formula; case; functional; remark; IE_v [eV]; adiabatic ionization energy [eV]; electron affinity at the fixed neutral geometry [eV]; EA_adiab [eV]; VDE (anion) [eV]
gaseous AlMe(SiMe3); name: methyl(trimethylsilyl)aluminium; CCSD(T)//ωB97X-D3(BJ); not checked against measurements; 6.48; 5.71; 0.74; 1.18; 1.49